Computed values

We ran r²SCAN+D3(BJ)-ATM on triclinic C9H9ClN2O2 (P-1, No. 2) ((001) plane strained biaxially by +2.4%) and found that its hole effective mass (harmonic mean over directions) is 2.748 m_0, its E(ε) − E(0) is 0.507 meV atom⁻¹ and its average in-plane stress (tensile positive) is 0.312 GPa.

When monoclinic Pt3TeSe3S2 (Cm, No. 8) (-4.5% (010) biaxial strain, out-of-plane dimension fixed) is calculated with DFT-r2SCAN, the electronic density of states near the Fermi level (within about 0.2 eV) is 0.193 states/eV per atom.